crystal; space group; case; theory; result; observed
TiNa2F6; P-3m1; -; PBE; "density 2.880 g/cm³; mean distance to the nearest neighbour 2.003 Å; lattice constant a 5.524 Å; lattice constant c 4.534 Å; mean distance from the Na site to its 12 nearest neighbours 2.820 Å"; TiNa2F6 (hexagonal, P-3m1): density 2.78 g/cm³
Al2GaAs3; P3m1; +2.4% biaxial strain in the (0001) plane; PBE; "energy relative to the unstrained cell 12.08 meV/atom; mean in-plane stress, positive in tension 3.287 GPa"; -
InGaZnO4; R3m; -2% biaxial strain in the (0001) plane; PBEsol; "energy relative to the unstrained cell 8.740 meV/atom; mean in-plane stress, positive in tension -6.014 GPa"; -
SnSi2O6; C222; -; PET-OMat-S (machine-learned potential); volume 16.5 Å³/atom; -
Ag3Ru3Mo2; Amm2; +1.8% shear strain between [001] and [010]; PBE; density of states within about 0.2 eV of the Fermi level 0.670 states/eV per atom; -
Ti3SrBa2O9; Cm; -; HSE03; calculated band gap 3.35 eV; -
Fe2YSi2; I4/mmm; -; WC; calculated band gap 0.00 eV; -
Cu2WS2Se2; Fmm2; at 4 GPa; PBE+D3(BJ); "lattice constant a 7.526 Å; lattice constant b 7.668 Å; lattice constant c 9.501 Å; density 6.457 g/cm³; mean distance to the nearest neighbour 2.286 Å; shortest distance from Se to its first shell of neighbours 2.366 Å"; -